First-principles data

Calculations on La-site Cu in A-type La2O3 (charge +1, spin 1/2, about C1 symmetry, nucleus: La with 7 O at 2.26 to 2.80 Å, 2.75 Å from the atom with the most spin) with PBEsol on HSE06 geometries (remark: a lower, rearranged state exists) yield a local spin population from Voronoi analysis of -0.006 electrons. Calculations on Ti on Hf's site next to interstitial O in HfO2 (Pca21) (charge +1, spin 1/2, about C1 symmetry, nucleus: Hf with 7 O at 2.03 to 2.25 Å, 4.61 Å from the atom with the most spin) with PBEsol on HSE06 geometries (remark: this charge is never the stable one; the electron may be partly the host's own) yield a local spin population from Voronoi analysis of 0.002 electrons. Calculations on a defect pair of S at a substitutional site and Bi at a substitutional site in Ge (at the measured lattice, charge 0, spin 1/2, about Cs symmetry, nucleus: Ge with 3 Ge at 2.44 to 2.47 Å and 1 S at 2.67 Å, with the most spin) with HSE (remark: this charge is never the stable one; sensitive to the k-mesh) yield a local spin population from Voronoi analysis of 0.356 electrons, an atomic s spin population ρ_s (PAW sphere) of 0.062 electrons, a p-projected spin magnetization within the atom's PAW sphere of 0.147 electrons and an atomic d spin population ρ_d (PAW sphere) of 0.001 electrons. With DD-PBE0 on HSE06 geometries, we obtain for Zr-site W in m-ZrO2 (charge -1, spin 3/2, about C1 symmetry, nucleus: Zr with 7 O at 2.05 to 2.27 Å, 3.18 Å from the atom with the most spin) a local spin population from Voronoi analysis of 0.009 electrons.